Q: What does r2SCAN meta-GGA give for MgCo6SbAs3 in P-6m2?
A: The (ρλ)_max (worst transport axis) is 105 ×10⁻¹⁶ Ω m².

Task: estimate the r2SCAN meta-GGA result for Fe$_{3}$MnZr$_{4}$ in P4/mmm.
Answer: (ρλ)_max (worst transport axis) 15.9 ×10⁻¹⁶ Ω m² and degree of transport spin polarisation 41 %

Task: estimate the r2SCAN meta-GGA result for Ni5GaAs2 in Immm.
Answer: (ρλ)_max (worst transport axis) 16.5 ×10⁻¹⁶ Ω m²

Task: estimate the r2SCAN meta-GGA result for FeV$_{5}$ in Cmmm.
Answer: (ρλ)_max (worst transport axis) 13.5 ×10⁻¹⁶ Ω m² and degree of transport spin polarisation 16 %

Task: estimate the r2SCAN meta-GGA result for Pd$_{6}$Sr$_{2}$SiSb in C2/m.
Answer: (ρλ)_max (worst transport axis) 39.4 ×10⁻¹⁶ Ω m²

Q: What does r2SCAN meta-GGA give for CaZrIr in P4/nmm?
A: The (ρλ)_max (worst transport axis) is 38.5 ×10⁻¹⁶ Ω m².

Q: What does r2SCAN meta-GGA give for In$_{2}$AgLa in Cmcm?
A: The (ρλ)_max (worst transport axis) is 40.9 ×10⁻¹⁶ Ω m².

Q: What does r2SCAN+rVV10 give for Ta$_{2}$S in P4/nmm?
A: The (ρλ)_max (worst transport axis) is 30.8 ×10⁻¹⁶ Ω m².

Task: estimate the r2SCAN+rVV10 result for Bi$_{3}$In$_{3}$Ca$_{2}$ in Pmmm.
Answer: (ρλ)_max (worst transport axis) 18.3 ×10⁻¹⁶ Ω m²

Q: What does r2SCAN meta-GGA give for ZnNi$_{2}$Ba in Pmma?
A: The (ρλ)_max (worst transport axis) is 36.1 ×10⁻¹⁶ Ω m².

Task: estimate the r2SCAN meta-GGA result for Rh$_{2}$MoZr$_{3}$ in P4/mmm.
Answer: (ρλ)_max (worst transport axis) 18.6 ×10⁻¹⁶ Ω m²

Q: What does r2SCAN meta-GGA give for Cu$_{8}$Mg$_{3}$La in R3m?
A: The (ρλ)_max (worst transport axis) is 19.8 ×10⁻¹⁶ Ω m².